Calculated properties

| crystal | symmetry | functional | remark | result |
|---|---|---|---|---|
| NiRhPdGa | F-43m | PBEsol | - | lowest optical phonon at the zone centre (negative if imaginary) 159.1 cm⁻¹ |
| C₇H₇Cl₂CuN₇ | P1̄, #2 | rVV10 | - | lowest optical phonon at the zone centre (negative if imaginary) 14.78 cm⁻¹ |
| CoKO₂ | P6₃/mmc, #194 | PBEsol | - | lowest optical phonon at the zone centre (negative if imaginary) 82.96 cm⁻¹ |
| ordered Cd₀.₅Zn₀.₅Se₀.₅Te₀.₅ | R3m, #160 | PET-OMat-S+D3(BJ) (machine-learned potential) | - | lowest optical phonon at the zone centre (negative if imaginary) 31.31 cm⁻¹ |
| NbO₅V | P4/nmm, #129 | PET-MAD-S 1.6 (machine-learned potential) | - | lowest optical phonon at the zone centre (negative if imaginary) -48.04 cm⁻¹ |
| Cd3PtAu2 | P4/mmm | PET-OMAD-S (machine-learned potential) | - | lowest optical phonon at the zone centre (negative if imaginary) 43.72 cm⁻¹ |
| FeGe₂ScTa | C2/m, #12 | PBEsol | - | lowest optical phonon at the zone centre (negative if imaginary) 78.88 cm⁻¹ |
| FeMn2S4 | C2/m | SevenNet-l3i5 (machine-learned potential) | - | lowest optical phonon at the zone centre (negative if imaginary) 117.3 cm⁻¹ |
| Li₂Sn₂Y | P4/nmm, #129 | r2SCAN | doubtful: it relaxed to a cell whose proportions differ from the given one's by over 8% | lowest optical phonon at the zone centre (negative if imaginary) 59.51 cm⁻¹ |
| Bi₂O₆Pb | P3̄1m, #162 | PET-OMat-S (machine-learned potential) | - | lowest optical phonon at the zone centre (negative if imaginary) 61.11 cm⁻¹ |
| AuPd₂Pt | P4/mmm, #123 | PET-OMat-S (machine-learned potential) | - | lowest optical phonon at the zone centre (negative if imaginary) 67.17 cm⁻¹ |
| AgSbF4 | P4/mmm | PBEsol | - | lowest optical phonon at the zone centre (negative if imaginary) -159.9 cm⁻¹; onset of strong absorption (10 per μm) 3.886 eV; reflectance at 589 nm 12.09 %; refractive index at 589 nm 2.066; extinction coefficient at 589 nm 0.004; refractive index at 193 nm 1.421 |
| Al₄Fe₅Mn | P4/mmm, #123 | PBEsol | doubtful | lowest optical phonon at the zone centre (negative if imaginary) 109.7 cm⁻¹ |
| B₄Co₂Cr | Immm, #71 | PBEsol | - | lowest optical phonon at the zone centre (negative if imaginary) 192.9 cm⁻¹ |
| Rb2PbS2 | Ibam | PET-OMAD-S (machine-learned potential) | - | lowest optical phonon at the zone centre (negative if imaginary) -41.44 cm⁻¹ |
| CH₄ | I4̄3m, #217 | r2SCAN+D3(BJ) | doubtful: two programs disagree under rVV10 | lowest optical phonon at the zone centre (negative if imaginary) 187.6 cm⁻¹ |